Computed values

When SrCaAuSi3 in Fmmm is calculated with r2SCAN, the gold 5d occupation number per atom is 9.7, the Au 5d-band center vs. E_F (occupied states) is -5.54 eV, the silicon 3p occupation number per atom is 3.5 and the Si 3p-band center vs. E_F (occupied states) is -3.23 eV.
We ran r2SCAN+rVV10 on C20H30N8O8 in P-1 and found that its volume is 8.9 A^3/atom.
We ran r2SCAN on Ir2In3 in Immm and found that its average volume of iridium atoms by Bader partitioning is 22.2 Å^3 and its average volume of indium atoms by Bader partitioning is 17.0 Å^3.
We ran HSE06 on Na4GaRh3S8 in R-3m and found that its theoretical band gap is 2.13 eV.